| Crystal | Symmetry | System | Functional | Remark | Result |
|---|---|---|---|---|---|
| VTiPtSe$_{6}$ | P3m1, trigonal | - | DFT (LDA) | - | net magnetic moment 0.12 μB per atom |
| MnP-type MoAs | Pnma | -2% biaxial strain in the (001) plane | MS1 | - | density of states within about 0.2 eV of the Fermi level 0.504 states/eV per atom |
| SrLi$_{2}$Se$_{2}$ | I4$_{1}$/amd, tetragonal | - | hybrid DFT (HSE06) | - | volume 25.6 Å³ per atom |
| hexagonal zinc metatitanate | - | - | BLYP | - | hole mass (harmonic mean over directions) 1.541 m_e |
| Ga$_{2}$S$_{2}$Te | I4$_{1}$md, tetragonal | -2% biaxial strain parallel to (110) | hybrid DFT (HSE06) | - | lattice constant a 7.124 Å; lattice constant c 10.05 Å; density 4.316 g/cm³; mean distance to the nearest neighbour 2.339 Å; shortest distance from Ga to its first shell of neighbours 2.284 Å; longest distance from Ga to its first shell of neighbours 2.558 Å |
| Cu$_{3}$BrI$_{2}$ | Imm2, orthorhombic | - | DFT-PBEsol | - | density 5.865 g/cm³; mean distance to the nearest neighbour 2.487 Å; lattice constant a 4.136 Å; lattice constant b 12.38 Å; lattice constant c 5.797 Å; mean distance from the Cu site to its 4 nearest neighbours 2.525 Å |
| Gd$_{4}$BiSbC$_{4}$ | P4/mmm, tetragonal | - | DFT (r2SCAN) | - | net magnetic moment 2.80 μB per atom |
| VCu$_{8}$ | I4/mmm, tetragonal | - | DFT-PBEsol | not the ground state | elastic constant C13 149.4 GPa; elastic constant C33 185.7 GPa; elastic constant C44 89.22 GPa; largest spin moment on one atom 1.650 μB; Poisson's ratio (Hill average) 0.366; longitudinal speed of sound in a polycrystal 5.043 km/s |
| Hg$_{2}$CdTe$_{3}$ | I4/mmm, tetragonal | fixed Hg$_{2}$ZnTe$_{3}$ cell | OFR2 | - | density of states within about 0.2 eV of the Fermi level 0.495 states/eV per atom |
| H2AlCl5 | P1 | - | r2SCAN+D3(BJ) | - | mean electron effective mass 0.49 electron masses |
| anti-La2O3-type magnesium nitride | - | +3% biaxial strain parallel to (11$\bar{2}$0) | hybrid DFT (HSE06) | - | volume 11.8 Å³ per atom |
| In$_{5}$PAs$_{3}$Sb | Imm2, orthorhombic | - | DFT (r2SCAN) | - | elastic Debye temperature 244.1 K |
| Mn$_{2}$Pd$_{4}$SiGe | Amm2, orthorhombic | collinear AFM, moments changing sign from one (110) plane to the next | DFT-PBEsol | - | density 9.179 g/cm³; mean distance to the nearest neighbour 2.497 Å |
| V6WMo | P4/mmm | - | SevenNet-l3i5 (machine-learned potential) | - | bulk modulus 215 GPa |
| PbCdZnSe3 | P3m1 | - | DFT (r2SCAN) | - | volume 29.7 Å³ per atom |
| Na$_{3}$PuO$_{4}$ | Fmmm, orthorhombic | +3.6% biaxial strain parallel to (001) | PBEsol+U+D4 | - | largest spin moment on one atom 2.751 μB |
| Pd$_{2}$CuAl | Fm$\bar{3}$m, cubic | - | DFT-PBEsol | - | density of states within about 0.2 eV of the Fermi level 0.421 states/eV per atom; mean Fermi velocity 7.228 10⁵ m/s |
| UPtGa | P$\bar{6}$2m, hexagonal | - | GAM | - | density of states within about 0.2 eV of the Fermi level 1.759 states/eV per atom; spin polarisation near the Fermi level 67.96 %; largest spin moment on one atom 2.595 μB |
| HfSTe | P2/m, monoclinic | - | PET-MAD-S 1.6 (machine-learned potential) | doubtful: it includes the strain energy of another functional's geometry | formation energy -1.41 eV per atom |
| Fe8Pt6CoPd | P-1 | - | DFT (r2SCAN) | - | volume 13.6 Å³ per atom |
| MoW5Ir4Ni2 | Cm | +1.2% biaxial strain in the (001) plane | PET-OMAD-S (machine-learned potential) | - | volume 14.5 Å³ per atom |
| FrKNaSb | P$\bar{3}$m1, trigonal | - | LAK | - | mean electron effective mass 0.14 electron masses |
| YRu$_{3}$Ni$_{2}$ | P6/mmm, hexagonal | - | PET-OMat-S (machine-learned potential) | - | lowest optical phonon at the zone centre (negative if imaginary) 83.57 cm⁻¹ |
| Ba2LaSbO6 | R-3 | -1% biaxial strain in the (0001) plane | DFT-PBEsol | without LO-TO splitting | highest zone-center phonon frequency 720 cm⁻¹ |